Calculated properties

formula; space group; functional; remark; formation energy from the elements [eV/atom]
Mo₃Ti₃CN₅; P3m1, No. 156; DFT-PBEsol; -; -1.04
Al₄Pt₂Ti; R3̄m, No. 166; SevenNet-l3i5 (machine-learned potential); -; -0.93
AgNCO; Pm, No. 6; r2SCAN+rVV10; -; 0.38
Hf3Co4Ge4; Immm; DFT-r2SCAN; -; -0.55
Ba4Si2N4Br2ICl; P1; DFT (LDA); doubtful: it includes the strain energy of another functional's geometry; -1.66
ScZr8; P6/mmm; DFT-PBEsol; -; -0.03
Pt2PdFe3; P3m1; DFT (LDA); doubtful: it includes the strain energy of another functional's geometry; 0.08
ordered Hf₀.₅Ti₀.₅SSe; P2/m, No. 10; r2SCAN+D3(BJ); -; -1.58
Y5ScIr3Pd3; Imm2; DFT (LDA); doubtful: it includes the strain energy of another functional's geometry; -0.89
CuIn4AlTe8; P-42m; PET-OMat-S (machine-learned potential); -; -0.34
BiSeCl (bismuth selenochloride); P2₁/m, No. 11; r2SCAN+D3(BJ); -; -0.77
W2FeB2; P4/mbm; RPA@PBEsol; doubtful: it includes the strain energy of another functional's geometry; -0.36
Mo₇Cu; P4/mmm, No. 123; MACE-MPA-0 (machine-learned potential); -; 0.16
Al₃Cu₂Pt₃Ir; Pmm2, No. 25; SCAN; doubtful: it includes the strain energy of another functional's geometry; -0.32
Co₂FeNb₃Ti₆; Cmmm, No. 65; DFT-PBEsol; -; -0.19
Cu6Ge; R-3m; DFT-PBEsol; -; 0.00
RhSrBaSi; R3m, No. 160; DFT-PBEsol; -; -0.52
CuCN₂ (copper carbodiimide); P6₃/mmc, No. 194; RPA@r2SCAN; -; 0.48
Al₄Ni₂RuMn; P4/mmm, No. 123; DFT-PBEsol; -; -0.55
PdAuAl2; P-3m1; DFT-r2SCAN; -; -0.50
PbInTe₂; P4/mmm, No. 123; RPA@PBEsol; doubtful: it includes the strain energy of another functional's geometry; -0.35
TiNbNi2Cu2; P-3m1; DFT-r2SCAN; -; -0.12
C₁₄H₁₂N₂Se₄; P1̄, No. 2; BEEF-vdW; doubtful: it includes the strain energy of another functional's geometry; 0.07
ordered Cs₂AuAs₀.₅P₀.₅; Amm2, No. 38; DFT-r2SCAN; -; -0.60